Computed values

We ran r2SCAN+rVV10 on one NH3 molecule in densified SiO$_2$ glass (at one cell's bottleneck, in a ring of 6 Si and 6 O atoms, centred 2.05 Å from the nearest atom of the undisturbed glass, closest contact H to O 1.70 Å) (remark: the glass is a bond-switching model; a lower path may be missing) and found that its diffusion jump length λ is 3.4 Å, its maximum net host-atom displacement Δr$_{max}$ for the jump is 0.6 Å, its migration energy E$_m$ for that individual jump from its shallower side, computed with coarser settings is 1.00 eV and its diffusion barrier of that individual hop from its more stable site, with coarser settings is 1.20 eV.
We ran r2SCAN+rVV10 on one Kr atom in low-k organosilicate glass (SiCOH) with a 2:3 CH3:Si ratio (Si$_{27}$C$_{18}$O$_{45}$H$_{54}$ supercell) (at one cell's bottleneck, centred 2.53 Å from the nearest atom of the undisturbed glass, closest contact Kr to H 2.77 Å) (remark: the glass is a bond-switching model) and found that its diffusion jump length λ is 5.3 Å, its maximum net host-atom displacement Δr$_{max}$ for the jump is 1.4 Å, its migration energy E$_m$ for that individual jump from its shallower side, computed with coarser settings is 0.23 eV and its diffusion barrier of that individual hop from its more stable site, with coarser settings is 0.47 eV.
We ran r2SCAN+rVV10 on one Cl2 molecule in FSG (SiOF) with 7 at.% F (modeled as Si$_{36}$F$_8$O$_{68}$) (at one cell's bottleneck, in a ring of 9 Si and 9 O atoms, centred 2.36 Å from the nearest atom of the undisturbed glass, closest contact Cl to O 2.72 Å) (remark: the glass is a bond-switching model) and found that its diffusion jump length λ is 4.1 Å, its maximum net host-atom displacement Δr$_{max}$ for the jump is 1.0 Å, its migration energy E$_m$ for that individual jump from its shallower side, computed with coarser settings is 0.23 eV and its diffusion barrier of that individual hop from its more stable site, with coarser settings is 1.42 eV.
When one HF molecule in SiOCN glass (H atomic fraction 11%, model stoichiometry Si$_{40}$O$_{40}$N$_{18}$C$_{10}$H$_{14}$) (at one cell's bottleneck, in a ring of 12 Si, 1 C, 5 N and 6 O atoms, centred 2.33 Å from the nearest atom of the undisturbed glass, closest contact H to H 1.78 Å) is calculated with r2SCAN+rVV10 (remark: the glass is a bond-switching model; for the intact gas, which may also react with the glass; one of the path's saddles is unconfirmed, so the barrier may be too low), the diffusion jump length λ is 3.4 Å, the maximum net host-atom displacement Δr$_{max}$ for the jump is 0.4 Å, the migration energy E$_m$ for that individual jump from its shallower side, computed with coarser settings is 0.34 eV and the diffusion barrier of that individual hop from its more stable site, with coarser settings is 0.43 eV.
We ran r2SCAN+rVV10 on one HCl molecule in amorphous SiO$_2$ containing one OH for every six silicon atoms (simulated as Si$_{36}$O$_{75}$H$_6$) (at one cell's bottleneck, in a ring of 10 Si and 10 O atoms, centred 2.24 Å from the nearest atom of the undisturbed glass, closest contact H to O 2.12 Å) (remark: the glass is a bond-switching model) and found that its diffusion jump length λ is 3.7 Å, its maximum net host-atom displacement Δr$_{max}$ for the jump is 1.0 Å, its migration energy E$_m$ for that individual jump from its shallower side, computed with coarser settings is 0.37 eV and its diffusion barrier of that individual hop from its more stable site, with coarser settings is 0.45 eV.
When one Kr atom in hydrogenated amorphous carbon (a-C:H) with 36% H (modelled as C96H54) (at one cell's bottleneck, in a ring of 21 C atoms, centred 1.72 Å from the nearest atom of the undisturbed glass, closest contact Kr to H 2.11 Å) is calculated with r2SCAN+rVV10 (remark: the glass is a bond-switching model), the diffusion jump length λ is 2.8 Å, the maximum net host-atom displacement Δr$_{max}$ for the jump is 1.3 Å, the migration energy E$_m$ for that individual jump from its shallower side, computed with coarser settings is 0.80 eV and the diffusion barrier of that individual hop from its more stable site, with coarser settings is 0.98 eV.
When one Xe atom in hydrogenated a-SiCN containing 21 atom % H (Si$_{46}$N$_{32}$C$_{26}$H$_{28}$ supercell) (at one cell's bottleneck, in a ring of 6 Si, 3 C and 3 N atoms, centred 1 Å from the nearest atom of the undisturbed glass, closest contact Xe to H 2.07 Å) is calculated with r2SCAN+rVV10 (remark: the glass is a bond-switching model), the diffusion jump length λ is 3.9 Å, the maximum net host-atom displacement Δr$_{max}$ for the jump is 2.8 Å, the migration energy E$_m$ for that individual jump from its shallower side, computed with coarser settings is 1.72 eV and the diffusion barrier of that individual hop from its more stable site, with coarser settings is 2.88 eV.
We ran r2SCAN+rVV10 on one H2 molecule in AlN in non-crystalline form (at one cell's bottleneck, in a ring of 3 Al and 3 N atoms, centred 1.63 Å from the nearest atom of the undisturbed glass, closest contact H to N 1.67 Å) (remark: a learned potential made the glass; for the intact gas, which may also react with the glass) and found that its diffusion jump length λ is 3.1 Å, its maximum net host-atom displacement Δr$_{max}$ for the jump is 0.2 Å, its migration energy E$_m$ for that individual jump from its shallower side, computed with coarser settings is 2.66 eV and its diffusion barrier of that individual hop from its more stable site, with coarser settings is 3.44 eV.
When one He atom in organosilicate glass (SiCOH) with one methyl group to each Si (modelled as Si22C22O33H66) (at one cell's bottleneck, in a ring of 14 Si and 14 O atoms, centred 1.59 Å from the nearest atom of the undisturbed glass, closest contact He to H 2.17 Å) is calculated with r2SCAN+rVV10 (remark: the glass is a bond-switching model), the diffusion jump length λ is 5.5 Å, the maximum net host-atom displacement Δr$_{max}$ for the jump is 0.7 Å, the migration energy E$_m$ for that individual jump from its shallower side, computed with coarser settings is 0.16 eV and the diffusion barrier of that individual hop from its more stable site, with coarser settings is 0.22 eV.
We ran r2SCAN+rVV10 on one Kr atom in ZrO$_2$ in non-crystalline form (at one cell's bottleneck, in a ring of 5 Zr and 5 O atoms, centred 1.79 Å from the nearest atom of the undisturbed glass, closest contact Kr to O 2.52 Å) (remark: a learned potential made the glass; bonds of the glass change; a lower path may be missing) and found that its diffusion jump length λ is 4.0 Å, its maximum net host-atom displacement Δr$_{max}$ for the jump is 1.3 Å, its migration energy E$_m$ for that individual jump from its shallower side, computed with coarser settings is 1.06 eV and its diffusion barrier of that individual hop from its more stable site, with coarser settings is 1.61 eV.
When one NO molecule in amorphous Si4O5N2 (at one cell's bottleneck, in a ring of 7 Si, 4 N and 3 O atoms, centred 1.99 Å from the nearest atom of the undisturbed glass, closest contact N to N 2.38 Å) is calculated with r2SCAN+rVV10 (remark: a learned potential made the glass; the search can miss sites where the gas takes an electron or reacts), the diffusion jump length λ is 2.6 Å, the maximum net host-atom displacement Δr$_{max}$ for the jump is 0.6 Å, the migration energy E$_m$ for that individual jump from its shallower side, computed with coarser settings is 0.11 eV and the diffusion barrier of that individual hop from its more stable site, with coarser settings is 0.93 eV.
We ran r2SCAN+rVV10 on one N2 molecule in HfO$_2$ in non-crystalline form (at one cell's bottleneck, in a ring of 4 Hf and 4 O atoms, centred 1.88 Å from the nearest atom of the undisturbed glass, closest contact N to O 2.24 Å) (remark: a learned potential made the glass; bonds of the glass change; for the intact gas, which may also react with the glass; a lower path may be missing) and found that its diffusion jump length λ is 3.2 Å, its maximum net host-atom displacement Δr$_{max}$ for the jump is 1.2 Å, its migration energy E$_m$ for that individual jump from its shallower side, computed with coarser settings is 1.03 eV and its diffusion barrier of that individual hop from its more stable site, with coarser settings is 1.09 eV.